ZnBe2Te3 (Cc)
functional: AMSET without the carriers' screening of phonons (r²SCAN's bands fitted to HSE06's, with spin-orbit coupling)
POP share of the total hole scattering rate at 600 K (pure crystal): 92 %
thermoelectric power factor (PF) anisotropy ratio, best/worst axis, with hole doping optimized for the best axis (AMSET, T = 600 K): 1.0
p-type PF_max (AMSET, best axis, 600 K): 16.6 μW/(cm K²)
hole conductivity σ$_p$ from AMSET (10¹⁹ holes/cm³, 600 K): 73 S/cm
μ$_h$ (p = 10¹⁹ cm⁻³, 600 K, AMSET): 45 cm² V⁻¹ s⁻¹

Y2Co2Zn (Immm)
functional: PBEsol
B$_0$: 100 GPa

monoclinic ordered CuAlTe$_{1.5}$Se$_{0.5}$ (C2)
functional: derived from AMSET without the carriers' screening of phonons (r²SCAN's bands fitted to HSE06's, with spin-orbit coupling), and from the phonons' Boltzmann equation (r²SCAN)
ZT_max (p-type, T = 600 K, κ$_{ph}$ scaled from 300 K): 0.275

orthorhombic Mg$_2$MnPd$_6$ (Pnma), (0 1 0)-oriented surface
functional: r²SCAN
vacuum work function: 4.27 eV

CdSiAsP (I212121)
functional: r²SCAN
ρ$_{calc}$: 4.54 g/cc
formation energy with respect to competing phases: 6 meV atom⁻¹
energy of cohesion: 3.24 eV atom⁻¹

tetragonal Pb$_3$Cu$_6$ZnFe$_2$S$_{12}$ (I$\bar{4}$), (1 0 5)-oriented surface
functional: r²SCAN
surface energy per unit area: 0.35 J/m^2

hexagonal MnPd$_5$ (P$\bar{6}$2m)
functional: r²SCAN
ρ$_{calc}$: 10.83 g/cc
formation energy with respect to competing phases: 30 meV atom⁻¹
energy of cohesion: 4.18 eV atom⁻¹

LuPtAl (P-62m)
functional: r²SCAN
shear modulus μ: 44 GPa
Young's modulus: 117 GPa

orthorhombic Sc$_4$P$_3$S (Cmmm)
functional: r²SCAN
ρ$_{calc}$: 3.42 g/cc
formation energy with respect to competing phases: 2 meV atom⁻¹
energy of cohesion: 5.51 eV atom⁻¹
electronic DOS g(E$_F$): 0.22 per eV per atom

monoclinic LiMgAg$_3$ (P2$_1$/m), (1 1 2)-oriented surface
functional: r²SCAN
surface energy per unit area: 0.89 J/m^2

monoclinic Zr$_2$Fe$_7$ (C2/m)
functional: r²SCAN
ρ$_{calc}$: 7.55 g/cc
formation energy with respect to competing phases: 29 meV atom⁻¹
energy of cohesion: 5.01 eV atom⁻¹
electronic DOS g(E$_F$): 0.57 per eV per atom

monoclinic Ti$_6$C$_3$O$_2$ (C2/m), (0 0 1)-oriented surface
functional: r²SCAN
surface energy per unit area: 1.95 J/m^2